fluorite-type CoSi<sub>2</sub> (Fm-3m)
functional: PBE
remark: without LO-TO splitting
highest optical phonon frequency at Γ: 332 cm⁻¹